DFT results

PdSnF6 [#163], substitutional Bi on the Pd site, substituted fraction x = 1/6 by r2SCAN+rVV10 → density of states N(E) averaged over approximately EF ± 0.4 eV 0.497 states/eV per atom
Pt2GeBi [#57] by HSE12 → density of states N(E) averaged over approximately EF ± 0.4 eV 0.345 states/eV per atom
Hf2Pd9Bi [P4/mmm] by DFT-PBEsol → density of states N(E) averaged over approximately EF ± 0.4 eV 0.315 states/eV per atom
Ni2GaGeO6 [#146] by rev-vdW-DF2 → density of states N(E) averaged over approximately EF ± 0.4 eV 0.264 states/eV per atom, spin polarization P close to the Fermi level 73.78 %, largest local spin magnetic moment μ_spin 1.192 μB
Np2Ni2In [P4/mbm] by GAM (remark: not the ground state) → density of states N(E) averaged over approximately EF ± 0.4 eV 2.486 states/eV per atom, spin polarization P close to the Fermi level 75.14 %, largest local spin magnetic moment μ_spin 3.967 μB
Sc4CoZnGa2 [R-3m], neutral Zn-on-Co antisite, 32-atom cell by r2SCAN+rVV10 → density of states N(E) averaged over approximately EF ± 0.4 eV 0.467 states/eV per atom, spin polarization P close to the Fermi level 4.20 %, total spin magnetic moment of the cell 1.33 μB, largest local spin magnetic moment μ_spin 1.656 μB
LaPd6Cu6 [C2/m], neutral N interstitial, 26-atom cell by r2SCAN+SOC → density of states N(E) averaged over approximately EF ± 0.4 eV 0.391 states/eV per atom
YbAgSe2 [#19] by DFT-HSE06 → density of states N(E) averaged over approximately EF ± 0.4 eV 0.670 states/eV per atom
TaRhSi [#62] by DFT-HSE06 (remark: doubtful: the average over energy may be far from the value at the Fermi level itself, and can even change the other way) → density of states N(E) averaged over approximately EF ± 0.4 eV 0.192 states/eV per atom
Zr2TaNbTe8 [#164], neutral missing Te atom (site 3 of 4), periodic cell with 36 atoms by HSE06+D3(BJ) → density of states N(E) averaged over approximately EF ± 0.4 eV 0.450 states/eV per atom
PtAgBi2O6 [#146] by mBEEF (remark: doubtful: the average over energy may be far from the value at the Fermi level itself, and can even change the other way) → density of states N(E) averaged over approximately EF ± 0.4 eV 0.295 states/eV per atom
Hf2CuAgGe4 [#115] by AM05 → density of states N(E) averaged over approximately EF ± 0.4 eV 0.367 states/eV per atom
Ba5Al6 [#187], substitutional Rb on the Ba site (5-fold site), substituted fraction x = 1/15 by DFT-HSE06 → density of states N(E) averaged over approximately EF ± 0.4 eV 0.529 states/eV per atom
Ir7Si [#225], neutral missing Si atom, periodic cell with 32 atoms by DFT-HSE06 (remark: doubtful: the k-mesh, or the interpolation on it, may be too coarse) → density of states N(E) averaged over approximately EF ± 0.4 eV 0.571 states/eV per atom
CrB-type scandium monosilicide by vdW-DF → density of states N(E) averaged over approximately EF ± 0.4 eV 0.549 states/eV per atom
Pd2In3 [#164], substitutional Nb on the Pd site, 8.33% Nb doping by DFT-PBEsol → density of states N(E) averaged over approximately EF ± 0.4 eV 0.385 states/eV per atom